ordered Zr₀.₅Ti₀.₅NiGe₂ (P4mm), at 20 GPa by PBEsol → softest optical mode frequency at q = 0 (negative if unstable) 118.6 cm-1
Sn2PtS6 (P-3m1) by r2SCAN → theoretical smallest direct gap 1.825 eV